Simulation summary

crystal; space group; system; experimental value; theory; remark; result
Sn2Si4C3Ge3; P3m1; at 1 GPa; -; LDA; -; DOS within ~0.4 eV of E_F 0.268 states/eV per atom
Nb1 O8 V3; Cmmm, #65; -; -; LDA; -; "DOS within ~0.4 eV of E_F 0.515 states/eV per atom; near-E_F spin polarization 70.74 %; largest atomic spin magnetic moment 1.022 μB"
WHf2ZrS5Se3; Pm; -; -; PBE+D3(BJ); -; DOS within ~0.4 eV of E_F 0.405 states/eV per atom
Mo1 N2 Zr1; P-3m1, #164; P-3m1-ordered, unlike-pair fraction 8%; -; PBEsol; -; "DOS within ~0.4 eV of E_F 0.440 states/eV per atom; energy relative to the P3m1 ordering 18.49 meV per atom"
C1 N1 Nb2; R-3m, #166; -; -; PBE; -; "DOS within ~0.4 eV of E_F 0.326 states/eV per atom; energy relative to the P4/mmm ordering -35.33 meV per atom"
InB2P3; Cmcm; -; -; LDA; -; DOS within ~0.4 eV of E_F 0.177 states/eV per atom
ordered W0.5Mo0.5N; Imm2, #44; uniaxial strain ∥ [010]: +2.4%, transverse dimensions constant; -; PBEsol; -; DOS within ~0.4 eV of E_F 0.568 states/eV per atom
C4 Ta3 W1; P-1, #2; C2/m-ordered, unlike-pair fraction 42%; -; PW91; -; DOS within ~0.4 eV of E_F 0.324 states/eV per atom
Nb1 O8 Ti2 W1; P2/m, #10; -1% biaxial strain parallel to (010); -; RPBE; -; DOS within ~0.4 eV of E_F 0.512 states/eV per atom
Al4 In2 N1 Sb5; P3m1, #156; in the unit cell of In2Ga4NSb5; -; PBEsol; -; DOS within ~0.4 eV of E_F 0.165 states/eV per atom
In6 O1; R-3m, #166; -; -; LDA; -; DOS within ~0.4 eV of E_F 0.406 states/eV per atom
Hf5NbN6; P-3m1; +0.5% biaxial strain in the (0001) plane; -; LDA; -; "DOS within ~0.4 eV of E_F 0.306 states/eV per atom; strain energy per atom 0.916 meV per atom; average in-plane stress (tensile positive) 2.439 GPa"
SnSi3C2Ge2; P3m1; -1% biaxial strain in the (0001) plane; -; GFN1-xTB (tight binding); -; "DOS within ~0.4 eV of E_F 0.128 states/eV per atom; strain energy per atom 2.109 meV per atom; average in-plane stress (tensile positive) -1.837 GPa"
Hf1 N3 Ru1 Zr1; P21/m, #11; in the unit cell of HfZrNbN3; -; revTPSS; doubtful; DOS within ~0.4 eV of E_F 0.362 states/eV per atom
As1 Mn2; P4/nmm, #129; -; As1 Mn2 (tetragonal): ordered moment = 3.5 μB (powder, for Mn, Mn(II) site, neutron diffraction); RPBE; -; "DOS within ~0.4 eV of E_F 0.881 states/eV per atom; largest atomic spin magnetic moment 2.473 μB"
Cr3 O1; P-31c, #163; +2.4% uniaxial strain parallel to [0001]; -; WC; -; DOS within ~0.4 eV of E_F 1.150 states/eV per atom
Mo3 S2 Te6 V1; Pmm2, #25; +3% biaxial strain parallel to (010), zero out-of-plane strain; -; LDA; -; "DOS within ~0.4 eV of E_F 0.381 states/eV per atom; strain energy per atom 21.89 meV per atom; average in-plane stress (tensile positive) 4.887 GPa"
Cu1 Si4; Ccce, #68; in the unit cell of AuSi4; -; PBE; -; DOS within ~0.4 eV of E_F 0.342 states/eV per atom
As1 B3 Ga3 N5; P3m1, #156; -0.8% biaxial strain parallel to (0001); -; PBE+D3(BJ); doubtful; DOS within ~0.4 eV of E_F 0.114 states/eV per atom
Mo2 Se8 Sn1 Ti1; C2/m, #12; uniaxial strain ∥ [001]: -3%, transverse dimensions constant; -; PBEsol; -; "DOS within ~0.4 eV of E_F 0.489 states/eV per atom; strain energy per atom 3.922 meV per atom; longitudinal stress in uniaxial tension (+) or compression (−) -2.005 GPa"
ScInBN3; P-3m1; -; -; PBEsol; doubtful; DOS within ~0.4 eV of E_F 0.195 states/eV per atom
Al1 C6 Hf1 Ta8; P-6m2, #187; -; -; PBE; -; DOS within ~0.4 eV of E_F 0.406 states/eV per atom
Mo3ReS5Se3; Pm; -1% uniaxial strain along [010]; -; GFN1-xTB (tight binding); doubtful: it relaxed to a cell whose proportions differ from the given one's by over 8%; "DOS within ~0.4 eV of E_F 0.241 states/eV per atom; strain energy per atom 0.606 meV per atom; longitudinal stress in uniaxial tension (+) or compression (−) -1.102 GPa"
Co6 Ge3 Si3 Zr1; P-6m2, #187; -; -; PBEsol; -; DOS within ~0.4 eV of E_F 0.689 states/eV per atom